Simulation summary

We ran DFT (r2SCAN) on TiCuAu4 [Pmmm] and found that its volume dependence of the magnetic moment, ∂ln m/∂ln V is 2.48 and its K is 151 GPa.